Calculated properties

* Ce-doped polar orthorhombic HfO2 (Pca2₁) with Ce on 6.25% of cation sites, (111) thin film under 0% epitaxial strain, equal biaxial, one Hf30Ce2O64 SQS supercell, single-domain, Cartesian 1 along the longest lattice vector of the polar cell, 3 along +P with fluorite as the zero of polarization: DFT (r2SCAN) (remark: not checked against measurements) substrate-clamped piezoelectric constant d33,f in the out-of-plane direction -2.54 pm/V
* vacancy-compensated Al-doped Pca2₁ Hf0.5Zr0.5O2, Al on 12.5% of cation sites and vacancies on 3.12% of O sites, fully relaxed, one Hf14Zr14Al4O62 special quasirandom structure (SQS), single-domain, x_1 along the long axis and x_3 along P, with P referenced to fluorite: DFT (PBEsol) (remark: not checked against measurements; a more distorted form of the stress-free polar phase is lower; linear only in small strains) d33,f piezo coefficient of a clamped thin film (c-axis direction) -8.03 pm/V
* Ti-doped polar orthorhombic HfO2 (Pca2₁) with Ti on 12.5% of cation sites, (001) thin film under +2% epitaxial strain, equal biaxial, one Hf28Ti4O64 SQS supercell, single-domain, Cartesian 1 along the longest lattice vector of the polar cell, 3 along +P with fluorite as the zero of polarization: r2SCAN+rVV10 (remark: not checked against measurements) substrate-clamped piezoelectric constant d33,f in the out-of-plane direction -9.00 pm/V
* orthorhombic Pca2₁ ZrO2, ε_biax = +2%, (001) film, monodomain, axes: 1 long, 3 along P (P = 0 in fluorite): DFT (PBEsol) (remark: not checked against measurements) substrate-clamped piezoelectric constant d33,f in the out-of-plane direction -6.59 pm/V
* vacancy-compensated Ca-doped Pca2₁ HfO2, Ca on 6.25% of cation sites and vacancies on 3.12% of O sites, (001) thin film under 0% epitaxial strain, equal biaxial, one Hf30Ca2O62 SQS supercell, single-domain, Cartesian 1 along the longest lattice vector of the polar cell, 3 along +P with fluorite as the zero of polarization: r2SCAN+rVV10 (remark: not checked against measurements) substrate-clamped piezoelectric constant d33,f in the out-of-plane direction -3.08 pm/V
* AlN (wurtzite), Gd content 16.7% of cation sites, (0001) layer biaxially strained by -2%, one quasi-random Al40Gd8N48 structure, one polar domain: DFT (PBEsol) (remark: the same calculation in r2SCAN+rVV10 missed its lab check) substrate-clamped piezoelectric constant d33,f in the out-of-plane direction 4.05 pm/V
* GaN (wurtzite), Gd content 8.33% of cation sites, (0001) layer biaxially strained by -1%, one quasi-random Ga44Gd4N48 structure, one polar domain: r2SCAN+rVV10 (remark: this method missed its lab check) substrate-clamped piezoelectric constant d33,f in the out-of-plane direction 2.49 pm/V
* polar orthorhombic (Pca21) Hf0.5Zr0.5O2 with Er on 6.25% of the cation sites and compensating vacancies on 1.56% of the O sites, (111) film at 0% biaxial strain, one quasi-random Hf15Zr15Er2O63 cell, single domain, axis 1 the long one and 3 along the polarization as counted from fluorite: DFT (r2SCAN) (remark: not checked against measurements) substrate-clamped piezoelectric constant d33,f in the out-of-plane direction -2.02 pm/V
* ZnO (wurtzite), Mg content 50% of cation sites, (0001) layer biaxially strained by -3%, one quasi-random Zn24Mg24O48 structure, one polar domain: r2SCAN+rVV10 (remark: this method missed its lab check) substrate-clamped piezoelectric constant d33,f in the out-of-plane direction 4.26 pm/V
* AlN (wurtzite), Gd content 8.33% of cation sites, (0001) layer biaxially strained by -2%, one quasi-random Al44Gd4N48 structure, one polar domain: DFT (r2SCAN) (remark: the same calculation in r2SCAN+rVV10 missed its lab check) substrate-clamped piezoelectric constant d33,f in the out-of-plane direction 3.13 pm/V
* Si-doped polar orthorhombic HfO2 (Pca2₁) with Si on 6.25% of cation sites, (111) thin film under 0% epitaxial strain, equal biaxial, one Hf30Si2O64 SQS supercell, single-domain, Cartesian 1 along the longest lattice vector of the polar cell, 3 along +P with fluorite as the zero of polarization: DFT (r2SCAN) (remark: not checked against measurements) substrate-clamped piezoelectric constant d33,f in the out-of-plane direction -4.54 pm/V
* AlN (wurtzite), Sc content 33.3% of cation sites, (0001) layer biaxially strained by -2%, one quasi-random Al32Sc16N48 structure, one polar domain: DFT (r2SCAN) (remark: not checked against measurements) substrate-clamped piezoelectric constant d33,f in the out-of-plane direction 6.45 pm/V